Computed values

PtPdHgIn [Pmmm]
functional: PET-OMAD-S (machine-learned potential)
remark: without LO-TO splitting
top optical phonon: 167 cm⁻¹

ScNi2Zn [P4/mmm]
functional: PBEsol
remark: without LO-TO splitting
top optical phonon: 295 cm⁻¹

hydrophilite (CaCl2)
functional: PBEsol
remark: without LO-TO splitting
top optical phonon: 246 cm⁻¹

CoRhNi4Zn2C2 [I4/mmm]
functional: PET-OMat-S (machine-learned potential)
remark: without LO-TO splitting
top optical phonon: 787 cm⁻¹

PdNiCuSn [Pmmm], +1.2% shear strain between [001] and [010]
functional: PBEsol
remark: without LO-TO splitting
top optical phonon: 232 cm⁻¹

Zr3PtNiZnAl3 [P-6]
functional: PBEsol
remark: without LO-TO splitting
top optical phonon: 356 cm⁻¹

Ba2ScAgO4 [P4/mmm]
functional: PBEsol
remark: without LO-TO splitting
top optical phonon: 620 cm⁻¹

CrPt2 [Cmcm]
functional: SevenNet-0 (machine-learned potential)
remark: without LO-TO splitting
top optical phonon: 184 cm⁻¹

Ni3Cu3Ga2 [Pmmm]
functional: MACE-MPA-0 (machine-learned potential)
remark: without LO-TO splitting
top optical phonon: 237 cm⁻¹

B6Bi [R-3m]
functional: PBEsol
remark: without LO-TO splitting
top optical phonon: 971 cm⁻¹

Ta5Cr3 [P4/mmm]
functional: PET-OMat-S (machine-learned potential)
remark: without LO-TO splitting
top optical phonon: 269 cm⁻¹

CsPH [P1]
functional: PBEsol
remark: without LO-TO splitting
top optical phonon: 2074 cm⁻¹

Sr5SSe4 [Immm]
functional: SevenNet-0 (machine-learned potential)
remark: without LO-TO splitting
top optical phonon: 208 cm⁻¹

Ti2NbMoSi4 [Pmmm]
functional: MACE-MPA-0 (machine-learned potential)
remark: without LO-TO splitting
top optical phonon: 372 cm⁻¹

TaFeSb [P6_3mc]
functional: SevenNet-0 (machine-learned potential)
remark: without LO-TO splitting
top optical phonon: 246 cm⁻¹

WPt7 [I4/mmm]
functional: GFN1-xTB (tight binding)
remark: without LO-TO splitting
top optical phonon: 151 cm⁻¹

MgB2GeO6 [R-3]
functional: PBEsol
remark: without LO-TO splitting
top optical phonon: 1232 cm⁻¹

CrRu2ZnCd [Pmmn]
functional: PET-OMat-S (machine-learned potential)
remark: without LO-TO splitting
top optical phonon: 286 cm⁻¹

TiPd2Cu4 [C2/m]
functional: PET-MAD-S 1.6 (machine-learned potential)
remark: without LO-TO splitting
top optical phonon: 261 cm⁻¹

Cd3ZnS2Te2 [Pmm2]
functional: Stillinger-Weber (force field)
remark: without LO-TO splitting
top optical phonon: 409 cm⁻¹

Cd8SeTe7 [Pmm2]
functional: PET-OMat-S+D3(BJ) (machine-learned potential)
remark: without LO-TO splitting
top optical phonon: 172 cm⁻¹

Al4GeSb2Se [I-42m]
functional: PET-MAD-S 1.6 (machine-learned potential)
remark: without LO-TO splitting
top optical phonon: 369 cm⁻¹

Na3AsSe3 [R3c]
functional: SevenNet-l3i5 (machine-learned potential)
remark: without LO-TO splitting
top optical phonon: 228 cm⁻¹

Pb2CoPO6 [Fm-3m]
functional: PBEsol
remark: without LO-TO splitting
top optical phonon: 713 cm⁻¹

CoIr2PdGe4 [Pm]
functional: PET-OMat-S (machine-learned potential)
remark: without LO-TO splitting
top optical phonon: 266 cm⁻¹

Fr3RbAg4 [Pmmm]
functional: HSE06
remark: without LO-TO splitting
top optical phonon: 61 cm⁻¹

ErCoAlGa [Cmc21]
functional: PET-OMat-S (machine-learned potential)
remark: without LO-TO splitting
top optical phonon: 302 cm⁻¹

Lu3PtAu2 [P4/mmm]
functional: LDA
remark: without LO-TO splitting
top optical phonon: 133 cm⁻¹

Ba2PbS3 [P-3m1]
functional: SevenNet-0 (machine-learned potential)
remark: without LO-TO splitting
top optical phonon: 232 cm⁻¹

BAl4P4As [I-4]
functional: PBEsol
remark: without LO-TO splitting
top optical phonon: 629 cm⁻¹

Pd2NiSb4 [R-3m]
functional: PBEsol
remark: without LO-TO splitting
top optical phonon: 215 cm⁻¹

Sr2PdH4 [I4/mmm]
functional: LDA
remark: without LO-TO splitting
top optical phonon: 1788 cm⁻¹